formula  space group  case  functional  cubic forces at classical thermal displacements percent of harmonic  four phonon percent of heat carrying phonons scattering  tunnelling percent of conductivity
Ba$_2$La$_4$CuPtO$_{10}$  Cmmm, No. 65  T/K = 600  DFT (r2SCAN)  22  18  40